Computed values

Formula, Symmetry, Theory, Hole mass (harmonic mean over directions) [m_e], Highest zone-centre vibration of the computed cell [cm⁻¹], Energy of mixing from Na2CuAs and K2CuAs in the Cmcm structure [meV/atom]
K3NaCu2As2, Pm, DFT-r2SCAN, 1.553, 284.2, 16.91